Calculated properties

compound & functional & formation energy relative to the unstrained binary compounds [meV per cation] \\
\hline
Ge in Al36Ga10B2N48 & HSE (32% exact exchange) & 77 \\
Sn in Al25Ga22In1N48 & HSE (32% exact exchange) & 20 \\